DFT results

Q: What does DFT (r2SCAN) give for hexagonal MoOs$_{3}$ in P6$_{3}$/mmc?
A: The Fermi-level density of states is 0.77 per eV per atom.

Task: estimate the r²SCAN+U result for CsNp2F8 in C2/m.
Answer: local magnetic moment on Np 3.08 μ_B

Q: What does r²SCAN+rVV10 give for monoclinic C$_{9}$H$_{7}$N$_{7}$ in Pc?
A: The electron mass 2° off the c-axis is 1.7 m_e, the electron mass parallel to the b-axis is 3.9 m_e and the electron eff. mass (2° off the (100) normal) is 4.5 m_e.

Q: What does DFT (r2SCAN) give for SrMg2Au4 in I4/mmm?
A: The atomic volume is 20.5 Å³/atom.

Q: What does r²SCAN+rVV10 give for tetragonal RbSb$_{4}$F$_{13}$ in I4/m?
A: The conduction-band effective mass is 1.80 m_e.

Q: What does DFT (r2SCAN) give for orthorhombic ZrTi$_{4}$In in Cmmm?
A: The interband imaginary permittivity ε″ at 0.5 eV is 57, the interband imaginary permittivity ε″ at 0.75 eV is 44, the interband imaginary permittivity ε″ at 1 eV is 41, the interband imaginary permittivity ε″ at 1.25 eV is 40, the interband imaginary permittivity ε″ at 1.5 eV is 32 and the interband imaginary permittivity ε″ at 2 eV is 25.

Q: What does r²SCAN+rVV10 give for C3H6ClN3 in P21/c?
A: The 3p orbital population per Cl atom (occupied states) is 5.7 and the occupied Cl 3p band center relative to the valence band maximum is -0.50 eV.

Q: What does DFT (r2SCAN) give for monoclinic Ag$_{3}$GeI$_{2}$F$_{6}$ in C2/m?
A: The unscreened Drude plasma frequency ħω_p is 1.56 eV, the smallest principal Drude plasma energy ħω_p is 1.01 eV, the lowest plasmon excitation energy is 1.34 eV, the transparency bandwidth above the plasmon resonance is 0.00 eV, the fraction of incident sunlight absorbed by an opaque specimen is 84 % and the light transmittance τ$_{v}$ of a 10 nm layer is 93 %.

Task: estimate the DFT (r2SCAN) result for orthorhombic CrIr$_{3}$ in Pmmn.
Answer: E$_{f}$ -0.18 eV/atom

Task: estimate the r²SCAN+rVV10 result for hexagonal zirconium triiodide in P6$_{3}$/mcm.
Answer: interband imaginary permittivity ε″ at 0.5 eV 1.6, interband imaginary permittivity ε″ at 0.75 eV 0.80, interband imaginary permittivity ε″ at 1 eV 0.37, interband imaginary permittivity ε″ at 1.25 eV 0.21, interband imaginary permittivity ε″ at 1.5 eV 0.14 and interband imaginary permittivity ε″ at 2 eV 0.18

Task: estimate the DFT (r2SCAN) result for cubic europium(II) fluoride in Fm-3m.
Answer: saturation magnetisation μ_0M_s 1.67 T

Q: What does r²SCAN+rVV10 give for cubic Ba$_{2}$AgAs in Fm-3m?
A: The nearest-neighbour Ba–Ag distance is 3.45 Å and the nearest-neighbour Ba–As distance is 3.45 Å.

Q: What does r²SCAN+rVV10 give for orthorhombic Rb$_{2}$AsH in Cmcm?
A: The Bader volume averaged over Rb sites is 32.9 Å³, the Bader volume averaged over As sites is 52.7 Å³ and the Bader volume averaged over H sites is 11.6 Å³.

Task: estimate the r²SCAN+rVV10 result for orthorhombic CsMgNpTe$_{3}$ in Cmcm.
Answer: electron DOS mass m$_{de}$ 4.1 m_e, effective density of states in the conduction band at 300 K 2.1e+20 cm⁻³, energy separation to the next conduction band of the same spin 0.00 eV, absolute energy difference between the majority- and minority-spin conduction band edges 0.42 eV, effective mass of holes 0.71 m_e and density-of-states mass m$_{d}$* for holes 1.5 m_e

Task: estimate the DFT (r2SCAN) result for orthorhombic Ti$_{4}$BiN in Cmcm.
Answer: Ti 3d partial density of states at the Fermi level per eV per Ti atom 0.51, Bi 6s partial density of states at the Fermi level per eV per Bi atom 0.011, Bi 6p partial density of states at the Fermi level per eV per Bi atom 0.097 and N 2p partial density of states at the Fermi level per eV per N atom 0.037

Q: What does DFT (r2SCAN) give for hexagonal SmCuCd in P-62m?
A: The Fermi-level density of states is 0.73 per eV per atom.

Task: estimate the DFT (r2SCAN) result for rhombohedral CuTi$_{2}$(PO$_{4}$)$_{3}$ in R-3c.
Answer: nearest-neighbour P–O distance 1.53 Å, nearest-neighbour Ti–O distance 1.91 Å and nearest-neighbour Cu–O distance 2.27 Å

Q: What does DFT (r2SCAN) give for rhombohedral Sc$_{4}$CoRu$_{2}$In in R-3m?
A: The bulk modulus B$_{0}$ is 115 GPa.

Task: estimate the DFT (r2SCAN) result for monoclinic K$_{3}$GaO$_{3}$ in C2/m.
Answer: EFG V$_{zz}$ (Ga) 9.04 ×10²¹ V/m², asymmetry parameter η of the Ga EFG tensor 0.34, absolute value of eQV_zz/h at the gallium nucleus 37.4 MHz and highest nuclear quadrupole resonance frequency of gallium 19.0 MHz

Q: What does DFT (r2SCAN) give for GaPO4 in P21?
A: The 4s orbital population per Ga atom (occupied states) is 0.5, the occupied Ga 4s band center relative to the valence band maximum is -7.32 eV, the 4p orbital population per Ga atom (occupied states) is 0.8, the occupied Ga 4p band center relative to the valence band maximum is -4.39 eV, the 3p orbital population per P atom (occupied states) is 1.0 and the occupied P 3p band center relative to the valence band maximum is -4.74 eV.

Task: estimate the DFT (r2SCAN) result for monoclinic BaLa$_{2}$F$_{8}$ in C2/m (remark: elastically unstable).
Answer: single-crystal elastic constant C44 9.1 GPa, single-crystal elastic constant C55 25.5 GPa, single-crystal elastic constant C66 2.6 GPa, single-crystal elastic constant C15 2.6 GPa, single-crystal elastic constant C25 -2.7 GPa and single-crystal elastic constant C35 -11.2 GPa

Q: What does DFT (r2SCAN) give for cubic V$_{2}$MnFe in Fm-3m?
A: The nearest-neighbour V–Fe distance is 2.58 Å and the nearest-neighbour V–Mn distance is 2.58 Å.

Q: What does r²SCAN+rVV10 give for monoclinic Ho$_{2}$(CO$_{3}$)(OH)$_{4}$ in P2$_{1}$/c?
A: The valence-band hole effective mass at an angle of 8° to a is 4.2 m_e, the effective mass of holes in the b direction is 14 m_e and the hole mass 8° off the ab-plane normal is 18 m_e.

Task: estimate the DFT (r2SCAN) result for cubic TiV$_{2}$W in Fm-3m.
Answer: single-crystal elastic constant C11 264 GPa, single-crystal elastic constant C12 111 GPa and single-crystal elastic constant C44 56.9 GPa